According to r2SCAN, lanthanum tin germanide (La6SnGe2) (Immm, No. 71) has a La-5d N(E_F) per eV per La atom of 0.86, a La-4f N(E_F) per eV per La atom of 0.074, a Sn-5s N(E_F) per eV per Sn atom of 0.011, a Sn-5p N(E_F) per eV per Sn atom of 0.13, a Ge-4s N(E_F) per eV per Ge atom of 0.012 and a Ge-4p N(E_F) per eV per Ge atom of 0.15.

At the r2SCAN+rVV10 shifted to the HSE06 gap level, gallium selenide (Ga2Se5) (I4/m, No. 87) shows a computed excess of the optical onset over the energy gap of 0.07 eV, an E_onset (direct absorption, α = 10/μm) of 2.68 eV, an absorption coefficient at 589 nm from direct transitions of 0.00 per μm and an ideal PCE at 0.5 μm absorber thickness (direct transitions only) of 14.5 %.

At the r2SCAN level, hafnium niobium germanide (Hf3Nb2Ge3) (P6_3/mcm, No. 193) shows a computed energy gap including spin-orbit interaction of 0.00 eV.

According to r2SCAN, the Ni-Rh-Pt compound Ni3Rh3Pt (R-3, No. 148) has an average Ni Bader charge of 0.22 e, an average Rh Bader charge of -0.06 e and an average Pt Bader charge of -0.48 e.